Computed values

With a photovoltaic cell's simulation (drift-diffusion, with HSE06's gap and AMSET on r²SCAN's bands), we obtain for orthorhombic MgZnTe2 (#33) (light: 405, lifetime: 1, gap: HSE06, bands: semilocal) a cell efficiency under the laser at 405 nm of 59.0 %, an open-circuit voltage under the laser at 405 nm of 2.06 V, a short-circuit current per watt under the laser at 405 nm of 322 mA/W and a fill factor under the laser at 405 nm of 89 %.